Compound	Symmetry	Case	Method	Remark	Surface energy per unit area [J/m^2]
(110) MgPb surface	P4/mmm	slab thickness = 10.4 Å	GGA-PBEsol	doubtful: it includes the strain energy of another functional's geometry	0.53
(11-20) ferroelectric lithium metatantalate surface	R3c	slab thickness = 10.3 Å	SevenNet-l3i5+D3(BJ) (machine-learned potential)	-	1.51